zinc-blende CdS in F-43m, Sn on Cd's site by r²SCAN (remark: this charge state isn't settled) → closest tin–sulfur distance, charge state +2 2.42 Å, distance of the Sn atom from the lattice site, charge +2 0.00 Å, closest tin–sulfur distance, charge state +1 2.57 Å, distance of the Sn atom from the lattice site, charge +1 0.05 Å